Formula	Symmetry	Case	Functional	Result
CsLa2Y2Te5	P63/mmc	-	r2SCAN+rVV10	ΔH$_{f}$ -1.7 eV/atom
(010)-oriented SrMo$_{4}$Re$_{2}$Se$_{8}$ surface	P$\bar{1}$	-	r2SCAN	specific surface energy 0.5 J m-2
MnCo2Ni2Al5	R-3m	-	r2SCAN	site magnetic moment (max.) 3.24 μ_B; saturation magnetization 0.00 T; magnitude of the spin polarization at the Fermi level 0.00 %; ferromagnetic stabilization energy relative to the lowest competing magnetic order -16 meV per magnetic atom
Hf$_{4}$Pb$_{2}$C$_{3}$	P$\bar{6}$m2	-	r2SCAN	net magnetization 0.0 μB per atom
KAgSe	P4/nmm	-	r2SCAN+rVV10	compression modulus 34 GPa
Hf4Tl3C2	P-6m2	(0001) surface	r2SCAN	specific surface energy 0.7 J m-2
B2 IrAl	Pm-3m	-	r2SCAN	cell volume per atom 13 Å³/atom
Y$_{5}$Ru$_{2}$Sb	I4/mcm	-	r2SCAN	ΔH$_{f}$ -0.6 eV/atom
SrCdPF	P4/nmm	-	r2SCAN+rVV10	modulus of elasticity in shear 33 GPa; elastic modulus (E) 84 GPa
Zr2CrAl3	R-3m	-	r2SCAN	modulus of elasticity in shear 89 GPa; elastic modulus (E) 211 GPa
ThTeSe	Pnma	-	r2SCAN+rVV10	modulus of elasticity in shear 38 GPa; elastic modulus (E) 99 GPa
ScCo$_{2}$As	Fm$\bar{3}$m	-	r2SCAN	modulus of elasticity in shear 59 GPa; elastic modulus (E) 158 GPa